Computed values

orthorhombic C₆H₁₂Cl₂GeSe₂ [#36] was studied in r²SCAN+rVV10, where its band-gap shift per unit pressure equals -150 meV/GPa, its computed volume deformation potential of the band gap a_V equals 1.82 eV, its computed direct-gap volume deformation potential a_V equals 1.34 eV and its bulk modulus (K) equals 12.1 GPa.
Within r²SCAN+rVV10, orthorhombic francium chromium sulfide (Fr₂CrS₂) [#72] is found to have an electron effective mass m* of 6.40 m₀.
monoclinic LiGeTaO₅ [#14] was studied in r²SCAN, where its computed band gap equals 4.43 eV.
C3H6IN3S2 [C2/c] was studied in r²SCAN+rVV10, where its density-of-states mass of conduction electrons equals 6.4 m₀, its effective conduction band density of states (300 K) equals 4.1e+20 cm⁻³, its energy distance from the lowest conduction band to the next equals 0.00 eV, its effective hole mass equals 6.5 m₀, its m_dh* equals 6.0 m₀ and its effective density of states in the valence band at 300 K equals 3.7e+20 cm⁻³.
Within r²SCAN+rVV10, orthorhombic Ba₄OSe₃ [#25] is found to have an energy separation between the two highest valence bands of 0.02 eV.
Within r²SCAN+U, rhombohedral FeSbO₂ [#166] is found to have a fractional change in magnetic moment per fractional change in volume of 0.16 and a bulk modulus (K) of 143 GPa.
Hf3RuIr2 [Cmmm] was studied in r²SCAN, where its average QTAIM atomic volume of Hf equals 12.5 Å^3, its average QTAIM atomic volume of Ru equals 20.5 Å^3 and its average QTAIM atomic volume of Ir equals 22.7 Å^3.
Within r²SCAN+rVV10, Cs2TcI5Br [I4mm] is found to have a heat of formation of -1.06 eV per atom.
Within r²SCAN+U, triclinic bismuth manganese tin oxide (BiMn₂SnO₆) [#1] is found to have a C24 of -8.4 GPa, a C25 of 19.5 GPa, a C26 of 2.9 GPa, a C34 of 4.6 GPa, a C35 of 10.2 GPa and a C36 of 1.6 GPa.
Within r²SCAN+U+rVV10, trigonal cerium manganese indium chloride (CeMnInCl₆) [#163] is found to have a magnetization of 0.26 T.
monoclinic rubidium copper gold phosphide (Rb₄CuAuP₂) [#12] was studied in r²SCAN+SOC, where its VB spin splitting equals 0.00 meV, its k-linear spin-splitting coefficient of the valence band equals 0.00 eV Å, its CB spin splitting equals 0.00 meV and its conduction-band spin-splitting coefficient α equals 0.00 eV Å.
Within HSE, tetragonal mercury beryllium telluride (Hg₃BeTe₄) [#121] is found to have a computed band gap of 0.86 eV.
Within r²SCAN+rVV10, tetragonal NaBa₄P₃O [#140] is found to have a d_NN(P–P) of 2.28 Å, a first-neighbor distance r(Ba–O) of 2.53 Å, a first-neighbor distance r(Ba–P) of 3.27 Å and a first-neighbor distance r(Na–P) of 3.28 Å.
orthorhombic intermetallic YTi₂ [#63] was studied in r²SCAN, where its color coordinate L* equals 79, its redness (a*) equals 2, its CIELAB yellow-blue coordinate b* equals -1 and its chroma C* equals 2.
tetragonal intermetallic Mg₄PtCu [#97] was studied in r²SCAN, where its modulus of the copper nuclear quadrupole coupling e²Qq/h equals 40.9 MHz and its max. NQR freq. (Cu) equals 20.4 MHz.
Within r²SCAN, monoclinic strontium silver oxide (Sr₅AgO₆) [#12] is found to have a magnetic moment per atom of 0.00 μB/atom.
cubic MgSO₄ [#216] was studied in r²SCAN, where its C11 equals 76.6 GPa, its C12 equals 62.9 GPa and its C44 equals 21.1 GPa.
cubic barium platinum silicide (BaPtSi) [#198] was studied in r²SCAN, where its first-neighbor distance r(Pt–Si) equals 2.39 Å and its first-neighbor distance r(Ba–Pt) equals 3.11 Å.
monoclinic C₁₂H₁₅Cl₂O₄P [#4] was studied in r²SCAN+rVV10 shifted to the HSE06 gap, where its n_b(589 nm) equals 1.64, its refractive index n for 589 nm light polarised at 39° to the c axis equals 1.71 and its index of refraction at 589 nm along a principal axis tilted 43° from a equals 1.75.
Within r²SCAN, hexagonal intermetallic La₃Rh₂CuIn₃ [#189] is found to have a real part ε_1 of the complex permittivity for 633 nm light of -2.5 and an Im(ε) at 633 nm of 19.
Within r²SCAN, tetragonal intermetallic ZrNiCu [#107] is found to have a zirconium electric field gradient (V_zz) of 1.96 ×10²¹ V/m², an electric field gradient asymmetry η at the zirconium nucleus of 0.00, a modulus of the zirconium nuclear quadrupole coupling e²Qq/h of 8.36 MHz, a max. NQR freq. (Zr) of 2.51 MHz, a nickel electric field gradient (V_zz) of -2.33 ×10²¹ V/m² and an electric field gradient asymmetry η at the nickel nucleus of 0.00.
Within r²SCAN, triclinic intermetallic Ni₆Pt₅ [#1] is found to have a magnetic moment per atom of 0.63 μB/atom.
tetragonal calcium manganese osmium phosphide (CaMnOsP₂) [#119] was studied in r²SCAN, where its electronic density of states N(E_F) with SO coupling equals 0.40 per eV per atom and its cohesion energy calculated with SO coupling equals 4.74 eV per atom.
Within r²SCAN, tetragonal intermetallic WPd₆Al [#123] is found to have a C11 of 291 GPa, a C12 of 167 GPa, a C13 of 165 GPa, a C33 of 287 GPa, a C44 of 106 GPa and a C66 of 115 GPa.
Within r²SCAN, monoclinic Cs₂NaCo(CN)₆ [#14] is found to have a bulk modulus of 22 GPa.
Within r²SCAN, tetragonal lanthanum zinc aluminum germanide (La₂Zn₃AlGe₄) [#115] is found to have a modulus of the aluminum nuclear quadrupole coupling e²Qq/h of 7.29 MHz and a max. NQR freq. (Al) of 2.19 MHz.
Within r²SCAN, orthorhombic intermetallic Sr₂Ag₃Al₅ [#72] is found to have an imaginary part of the interband dielectric function at 3 eV of 11 and an imaginary part of the interband dielectric function at 5 eV of 3.9.
ScCu2Ag [Fm-3m] was studied in r²SCAN, where its heat of formation equals -0.13 eV per atom.
monoclinic bismuth selenide (BiSe₂) [#12] was studied in r²SCAN+rVV10, where its shear modulus equals 11.0 GPa, its Young's modulus equals 30.7 GPa, its Poisson's ratio equals 0.39, its density ρ equals 7.10 g/cc, its bulk modulus (K) equals 47.0 GPa and its universal anisotropy factor A_U equals 4.8.
monoclinic dysprosium sulfide (Dy₅S₇) [#12] was studied in r²SCAN, where its Dy 5d partial density of states at the Fermi level per eV per Dy atom equals 0.22 and its S 3p partial density of states at the Fermi level per eV per S atom equals 0.020.
orthorhombic lithium iridium hydride (Li₃IrH₆) [#62] was studied in r²SCAN, where its density ρ equals 4.26 g/cc.
C12H10BrCuN6 [P-1] was studied in r²SCAN+rVV10, where its C45 equals -2.5 GPa, its C46 equals -1.1 GPa and its C56 equals 1.1 GPa.